Calculated properties

TaSn2 (space group P6222), (0001) surface, 12.3 Å film; HSE06; computed band gap Eg: 0.00 eV
RbNaZnS₂ (rubidium sodium zinc sulfide) (space group C2/c, #15); HSE06; computed band gap Eg: 3.41 eV